GGA-PBEsol run on a-InGaZnO4 surface at a coverage of 6.9 OH/nm², band of the Al-O stretch of O bonded to Al, Ga and In (mixed with the In-O stretch of O bonded to Al, Ga and In; one mode per cell) at the reacting site after the step O-AlMe(OiPr)* + H2O → O-Al(OH)(OiPr)* + CH4 (earlier: AlMe2(OiPr) monomer binds at O-H and loses Me as CH4), slab model with a cell area of 1.2 nm² (remark: not checked against measurements; one small patch, and a learned potential made the glass; the product may have lower forms; rough, from few k-points) finished: infrared intensity (per cell, summed over both in-plane directions) = 780 km/mol
r2SCAN meta-GGA run on heavily doped GaAs (F-43m) with 3.12% substitution of Ga by Tl ([Tl] = 6.9×10²⁰ cm⁻³), periodic dopants in charge state q = 0, undoped lattice parameters from r2SCAN, w/o SOC (remark: not checked against measurements) finished: dopant scattering potential for electrons (rms matrix element times cell volume, between states 0.96 Å⁻¹ apart and 0.42 eV from the band edge) = 12 eV Å³
GGA-PBEsol run on cubic boron nitride, Si_i, in the most stable geometry along its diffusion pathway (remark: a rival form or path lies close; not checked against measurements) finished: lowest principal value of the elastic dipole (positive if it expands the crystal) (charge +2, Fermi level at the valence band top) = 35.2 eV, middle principal value of the elastic dipole (positive if it expands the crystal) (charge +2, Fermi level at the valence band top) = 36.4 eV, highest principal value of the elastic dipole (positive if it expands the crystal) (charge +2, Fermi level at the valence band top) = 60.9 eV
ωB97M-V/SMD//B3LYP-D4 run on H2O2/HF(aq) oxidation of SiF3-H (Si-H bond), stepwise oxidation mechanism, with 3 additional explicit waters, etchant as a preformed complex at 1 M (remark: this method missed its lab check) finished: gas-phase electronic part of the Gibbs energy barrier at 25 °C = 49.5 kJ/mol, continuum solvation part of the Gibbs energy barrier at 25 °C = -14.0 kJ/mol, zero-point part of the Gibbs energy barrier at 25 °C = -2.3 kJ/mol, thermal enthalpy part of the Gibbs energy barrier at 25 °C = 1.2 kJ/mol, entropic (-TΔS) part of the Gibbs energy barrier at 25 °C = 45.9 kJ/mol
PBEsol with a finer k-mesh on r2SCAN+rVV10 geometries run on short-circuited W(110)/HfO2(001)/W(110) capacitor with a polar Pca2_1 film, 8 cation planes thick, bcc W strained to fit the film, abrupt single-domain model, polarization counted from cubic fluorite, with 1/2 H added for each outermost cation at its top interface, polarized away from the top interface (remark: the same calculation in HSE06 missed its lab check) finished: electron barrier (interface that the polarization points away from) = 1.69 eV, electron barrier (interface that the polarization points toward) = 2.00 eV, hole barrier (interface that the polarization points away from) = 2.70 eV, hole barrier (interface that the polarization points toward) = 2.40 eV
RPBE//rev-vdW-DF2 run on reaction Rh(C2H4)2(acac)* → Rh(CH3C(O)CHC(CH2)O)(C2H4)2* + H* on Rh(111) precovered with 15.9 Si per nm², 1.57 nm² cell, acac: acetylacetonate (remark: it binds differently on the clean surface; the clean surface's cell may differ in width) finished: energy of the transition state less that on the clean surface, both relative to the gas = 1.52 eV
transition-state theory on rev-vdW-DF2//r2SCAN+rVV10 run on (001)-oriented tetragonal SrTiO3 with a clean SrO-terminated surface, etch step CF4(g) → CF3 (on 1 O and 1 Sr) + F (on 4 Sr and 1 Ti), with the surface's Ti-O, Sr-O and Sr-O parted (CF4 breaking its C-F bond), in-plane supercell area: 1.21 nm2 (remark: not checked against measurements) finished: log10 of the rate of crossing the barrier in s⁻¹ (from the gas at 1 Torr, per free site, 25 °C) = -18.5, log10 of the rate of crossing the barrier in s⁻¹ (from the gas at 1 Torr, per free site, 250 °C) = -9.5, log10 of the rate of crossing the barrier in s⁻¹ (from the gas at 1 Torr, per free site, 600 °C) = -4.5, log10 of the rate constant of crossing the barrier in s⁻¹ (from the adsorbed state, 25 °C) = -11.2, log10 of the rate constant of crossing the barrier in s⁻¹ (from the adsorbed state, 250 °C) = -1.2
DFT-LDA run on wurtzite ZnO with Cd on 8.33% of the cation sites, (0001) film at +1% biaxial strain, one quasi-random Zn44Cd4O48 cell (remark: not checked against measurements) finished: electromechanical coupling kt² = 10.2 %
rev-vdW-DF2 run on clean rutile TiO2(110) slab, ordered monolayer of the sulfonic acid C18H38O3S (R-SO3H → RSO3* + H*, R = octadecyl, H* on a surface anion), 3.49 molecules/nm², 2 per cell (remark: sensitive to the slab's thickness) finished: number of gauche bonds in the tails = 0 per cell, mean number of bonds to the surface = 1.5 per molecule, mean bond length from the molecule's O to the surface's Ti = 2.06 Å
rev-vdW-DF2 run on a 4-atom Bi cluster on bare wurtzite ZnO(10-10), lowest form found, unreacted with the surface (remark: the same calculation in r2SCAN+rVV10 missed its lab check) finished: binding energy per atom against isolated adatoms (positive if bound) = 0.93 eV, energy to detach one atom as an isolated adatom = 1.38 eV, binding energy per atom against free atoms (positive if bound) = 2.70 eV, energy to split into adsorbed clusters of 2 and 2 atoms = 0.84 eV
HSE06 hybrid DFT run on zinc-blende indium phosphide, Ru_In, total spin moment of 1 μB in the 0 charge state and 2 μB in the -1 charge state finished: transition level above valence band (0/-1) = 1.27 eV, transition level below conduction band (0/-1) = 0.08 eV
rev-vdW-DF2 run on reaction Cu(hfac)(cod)* → Cu(cod)* + hfac* on Al-terminated θ-CuAl2(001) precovered with 3.8 C2H5 per nm², 1.83 nm² cell, cod: 1,5-cyclooctadiene, hfac: hexafluoroacetylacetonate (remark: this method missed its lab check on clean surfaces' barriers; the layer rearranges into a higher form than its reference, and a lower one may exist; an adsorbed state may be short-lived; it may split as it lands) finished: activation barrier from the adsorbed reactant = 0.17 eV